Calculated properties

At the RPBE//rev-vdW-DF2 level, the reaction H2O* → OH* + H* on Si-terminated MnP-type RhSi(011) (axes b < a < c) precovered with 12.6 Si per nm² (1.58 nm² cell) (remark: not checked against measurements; the surface itself rearranges; the layer rearranges into a higher form than its reference, and a lower one may exist; the search may have missed a lower arrangement of the layer) shows a ΔrE for separately adsorbed species of -1.06 eV. At the r2SCAN+rVV10 level, a free-standing (111) film of 5 cation layers cut from cubic (Fm-3m) HfO2 (with 1 HF taken up on each face per 44 Å² cell) (remark: not checked against measurements; the film left that phase as it relaxed, and what it became depends on the search) shows a surface excess energy per unit area relative to the parent crystal and gaseous HF at 0 K, averaged over both sides of 0.360 J m-2 and an energy with respect to the bulk monoclinic (P21/c) phase and isolated HF at 0 K of 302.0 meV per cation. At the r2SCAN+rVV10 level, the reaction O-Y(MeCp)2* + H2O → O-Y(MeCp)(OH)* + MeCpH (co-reactant's ligand exchange; following O-H* + Y(MeCp)3 → O-Y(MeCp)2* + MeCpH; the grafted Y is bonded to one O and one OH of the surface) on α-cristobalite SiO2(101) surface with 4.9 single silanol groups/nm² (1.63 nm² supercell) shows an E_HOMO − E_vac of the slab before the reaction step of -5.37 eV, a slab LUMO energy relative to vacuum before the reaction step of -1.48 eV, a transition-state shift in the cell's outward dipole with respect to the surface before the reaction step of 0.66 e Å and a net charge on the reacting Y atom from Hirshfeld population analysis of the transition state of 0.76 e. According to DFT-r2SCAN, Nb migration by the interstitial mechanism in TiSi2 (Cmcm) (axes a < c < b) has a Nb magnetic moment at the saddle point of 0 μB, a relaxation volume at the saddle point of 28.4 Å3, a minimum Nb-Si distance at the transition state of 2.46 Å and a minimum Nb-Ti distance at the transition state of 2.61 Å. According to r2SCAN+rVV10, the band of the free N-H stretch of hydrogen-bonded NH2 bonded to Si (the lower in wavenumber of 2 such; one mode per cell) at the reacting site after the step N-HfCl(NH2)2* + NH3 → N-Hf(NH2)3* + HCl (earlier: HfCl4 binds at N-H and loses Cl as HCl, then NH3 replaces the grafted group's Cl with NH2, releasing HCl (twice)) on β-Si3N4(0001) with 6.0 NH2 and 6.0 NH per nm² (1.5 nm² cell) (remark: not checked against measurements; the product may have lower forms) has an absolute IR intensity A per cell (E-field perpendicular to the surface) of 0.2 km/mol. According to TASK on r2SCAN geometries, heavily doped SiGe (F-43m) with 1.56% substitution of Ge by Se ([Se] = 3.7×10²⁰ cm⁻³) (ordered-alloy model without spin-orbit coupling, periodic arrangement of neutral dopant atoms, undoped bulk r2SCAN cell dimensions) (remark: not checked against measurements; its carriers are neither clearly free nor bound) has a calculated minimum filled-to-empty band gap E_gap of the doped material across the Brillouin-zone sampling points of 0.074 eV. At the LAK on r2SCAN geometries level, an O atom (neighbours Ga at 1.90 Å (which has 4 O), Ga at 1.91 Å (4 O), In at 2.31 Å (7 O), In at 2.63 Å (5 O); 2.82 Å from the defect) at an O vacancy holding two H (charge 0; as two H on metals; the missing O was bonded to 2 In and 2 Zn; nearest metals In at 2.0 Å, Zn at 2.0 Å, Zn at 2.2 Å, In at 2.7 Å and Ga at 3.3 Å) in a-InGaZnO4 obtained at a quenching rate of 3 K ps⁻¹ (remark: such values missed their lab check; a learned potential made the glass; the sign means little, as η is near 1) shows a ¹⁷O C_Q of -3.23 MHz and a quadrupolar asymmetry parameter ηQ of 0.97. According to rev-vdW-DF2, CH3CH2I(ads) → CH2CH2I(ads) + H(ads) on MeCp-covered Ir(111) (1.9 MeCp/nm²) (surface cell area 1.61 nm²) (remark: further bonds break past the saddle) has a length of the breaking C-H bond in the transition state of 1.19 Å, an imaginary frequency of the transition state (magnitude, rigid slab) of 94 1/cm, a q_ads(TS), net Bader charge of 0.08 e and a ZPE correction to Ea,fwd of -0.12 eV. According to DFT-r2SCAN, an In atom (neighbours O at 2.15, 2.16, 2.16 and 2.23 Å; H at 1.68 Å; nearest metal Ga at 2.87 Å; 1.68 Å from the defect) at an O vacancy holding one H (charge -1; as H on metal; the missing O was bonded to 1 In and 2 Ga; nearest metals Ga at 1.4 Å, Ga at 1.6 Å, In at 2.4 Å, Ga at 2.9 Å and Ga at 3.4 Å) in amorphous In-Ga-O with In:Ga = 1:5 (remark: such values missed their lab check, which had only other elements; a learned potential made the glass; metals trap two of the electrons, and in HSE06 such forms are almost never as stable as charge +1) has an indium-115 quadrupolar coupling C_Q of -384 MHz and a quadrupolar asymmetry parameter ηQ of 0.28. At the level of a mean-field microkinetic model on RPBE//rev-vdW-DF2 (worse than guessing on published processes), thermal ALD of Ru on Ru(0001) using Ru(chd)(CO)3 and NH3 (doses: 10 Pa for 2 s then 100 Pa for 10 s, with 5 s purges, chd: 1,3-cyclohexadiene) (remark: this model missed its lab check; the model has no sink for the precursor's carbon, so any that stays limits growth; unlimited, CVD-like growth from an endless supply of gas, with solid C favoured) shows a net Ru loading per cycle at T = 200 °C of 150 atoms/nm². At the r2SCAN ΔSCF on r2SCAN+rVV10 geometries level, a Ga atom (in C2H5Ga; bonded to C, and to 3 Ta of the surface) of reacted GaEt3 (split into C2H5Ga (on Ta), C2H5 (on Ta), C2H4 (on Ta) and H (on Ta)) on clean Ta(110) surface (surface coverage 0.81 nm⁻²) (remark: not checked against measurements; other products may be lower) shows a ΔBE(Ga 2p3/2) + Φ(adsorbate-free surface), relative to Ga coordinated to 3 C in gaseous GaEt3 of -1.99 eV, an initial-state part of the Ga 2p3/2 shift (relative to Ga bonded to 3 C in gaseous GaEt3, after adding the adsorbate-free surface's work function) of 1.40 eV and a final-state (screening) part of the Ga 2p3/2 shift (relative to Ga bonded to 3 C in gaseous GaEt3, after adding the adsorbate-free surface's work function) of -3.39 eV. At the optB88-vdW//rev-vdW-DF2 level, adsorbed SiH3 on tetragonal WSi2(112) (Si termination, Si precoverage 7.2 nm⁻²) (surface cell area 1.24 nm²) (remark: the same calculation in rev-vdW-DF2 missed its lab check on clean surfaces; the surface itself rearranges; an adsorbed state may be short-lived) shows a coverage-induced change in adsorption energy from the clean surface (positive if weaker) of 0.16 eV. According to DFT-r2SCAN, the Al–Sr complex (Al_Zr–Sr_Zr) in baddeleyite (ZrO2) (charge state -3) (remark: such values missed their lab check, which had only other elements) has an initial-state chemical shift of the zirconium 3d binding energy for one atom 2.9 Å from the centre of the defect, referenced to the perfect lattice of -0.93 eV and an initial-state chemical shift of the zirconium 3d binding energy for one atom 3.0 Å from the centre of the defect, referenced to the perfect lattice of -0.54 eV. According to harmonic transition-state theory on rev-vdW-DF2, adsorbed Mo(C6H6) reacting with adsorbed O to give adsorbed Mo and adsorbed cyclo[CH(O)CHCHCHCHCH] on Mo(321) (remark: this method missed its lab check on barriers; an adsorbate's ring lies on the surface, and has nearly left its metal; the barrier may be far too high, as the path may not begin at the reactant's lowest pose; the path's real top is probably higher; only an estimate, as no saddle converged) has a log10 of the forward rate constant in s⁻¹ at 200 °C, per site at unit coverages of -14.4, a log10 of the forward rate constant in s⁻¹ at 300 °C, per site at unit coverages of -9.5 and a log10 of the forward rate constant in s⁻¹ at 400 °C, per site at unit coverages of -6.1. At the r2SCAN+rVV10 level, Ta(NtBu)(NEt2)3 adsorbed on Si(111), with one Cl on each top Si atom (coverage 0.65 × 10¹⁴ cm⁻², molecular state) (remark: the gap nearly closes, so it's sensitive to the cell and method) shows a minimum nonbonded H(ads)···Cl(surf) distance of 2.72 Å and a largest change in Ta-N bond length on adsorption of -0.012 Å. At the DFT-HSE06 level, the La–Y complex (La_Hf–Y_Hf) in HfSiO4 (I4_1/amd) (charge 0, spin 1, about C1 symmetry, nucleus: Y with 8 O at 2.19 to 2.60 Å, part of the defect, 5.77 Å from the atom with the most spin) (remark: the defect's images may have set the spin's place; the isotropic part lacks core polarization) shows a ⁸⁹Y isotropic hyperfine coupling constant of 4.27 MHz and an Y-89 axial HFCC b (A∥ = a_iso + 2b) of -0.95 MHz. At the HISS level, an O vacancy near the SiO2 interface on the polar faces of 4H-SiC (model 3) (5.3 Å inside the amorphous SiO2 layer from interface 1, which it forms with the Si face ((0001)) of 4H-SiC, at a site with 2 bonds to Si) (remark: one site in one model; shallow levels aren't counted) shows a trap charge state in equilibrium with EF at Ev of 4H-SiC of 2 e and a q(EF = EC), 4H-SiC of 0.00 e. At the ωB97M-V/C-PCM//B3LYP-D4 level, Si–O bond cleavage by aqueous H2F3⁻ in the low-k organosilicate cluster model Si(CH3)(OH)2-OSi(OH)3 (3 added explicit waters, c(etchant) = 1 mol/L, along the associative path) (remark: this method missed its lab check; in ωB97M-V/SMD it lies below a neighboring minimum, so is no barrier from that side) shows a ΔG of TS2 vs. separated reactants (H transfer, 25 °C) of 55.0 kJ mol⁻¹. At the G0W0@ωB97X-D3(BJ)//ωB97X-D3(BJ) level, gaseous Rh(EtCp)(cod) (name: (1,5-cyclooctadiene)(ethylcyclopentadienyl)rhodium) (remark: not checked against measurements) shows a binding energy of occupied level 7, counted from the highest, with levels of like energy grouped of 9.7 eV, a binding energy of occupied level 8, counted from the highest, with levels of like energy grouped of 9.9 eV, a binding energy of occupied level 9, counted from the highest, with levels of like energy grouped of 11.1 eV, a binding energy of occupied level 10, counted from the highest, with levels of like energy grouped of 12.1 eV, a binding energy of occupied level 11, counted from the highest, with levels of like energy grouped of 12.5 eV and a binding energy of occupied level 12, counted from the highest, with levels of like energy grouped of 13.0 eV. At the RPBE//r2SCAN+rVV10 level, the etch step *TiF + HCl(g) → *TiF-Cl + H (on 1 O) (HCl splitting its H-Cl bond) on anatase TiO2(001) after fluorination to 4.7 terminal F per nm² (1.28 nm² surface cell) (remark: not checked against measurements; a higher saddle may lie on the way; the saddle covers only a later part of the step) shows an Ea from the adsorbed state of 0.22 eV, an energy of the TS referenced to the separated reactants of 0.59 eV and an overall energy barrier (largest energy rise from any state to any later state) of 0.59 eV. According to a mean-field microkinetic model on rev-vdW-DF2 (worse than guessing on published processes), thermal ALD of MoSi2 on Si-terminated hexagonal MoSi2(10-11) from Mo(PF3)6, then Si2Cl6, then H2 (doses: 10 Pa for 2 s then 100 Pa for 10 s then 100 Pa for 10 s, with 5 s purges) (remark: this model missed its lab check; no growth of MoSi2; that may be false, as this functional puts deposition too far uphill) has a net Mo loading per cycle at T = 400 °C of 0.00 atoms/nm² and a net Si loading per cycle at T = 400 °C of 0.00 atoms/nm². At the DFT-PBEsol level, Al diffusion along the coincidence interface of Ir(111) with N-terminated TiN(111) (matched at 16:13 surface cells, rotated by 13.9°, TiN strained by 0.8% and 0.8%) (remark: the same calculation in r2SCAN missed its lab check; an idealized interface) shows an energy of Al in the substitutional position above its ground-state configuration there of 0.23 eV, a ΔE(Al_Ir–V_Ir) vs. the lowest-energy Al configuration there of 1.20 eV and a ΔE_int for Al (interstitial or interstitialcy, relative to the most stable Al state there) of 0.00 eV. According to HSE06-D3(BJ)//r2SCAN+rVV10, the ligand transfer Cl* + BBr3 → Br* + BClBr2, which hands Br to a top Cu atom (originally bonded to 3 Cl) on CuCl (110) (1.60 nm² surface cell) (remark: r2SCAN+rVV10 missed its lab check on barriers; the whole slab distorted, so it may not be the real surface) has an Ea from the adsorbed state of 0.74 eV, an energy of the TS referenced to the separated reactants of 0.03 eV and an ETS − E_intermediate for the reverse step of 0.11 eV. At the rev-vdW-DF2 level, the band of the symmetric C-H stretch of CH3 bonded to Al (2 modes per cell) at the reacting site after the step O-SiMe3* + AlMe3 → O-AlMe2* + SiMe4 (earlier: SiMe3(NMe2) binds at O-H and loses NMe2 as HNMe2) on hydroxylated α-Al2O3(0001), with 15.3 bridging OH per nm² (1.4 nm² cell) (remark: such values missed their lab check in r2SCAN+rVV10; the product may have lower forms) shows a mean harmonic wavenumber weighted by IR intensity of 2896 1/cm.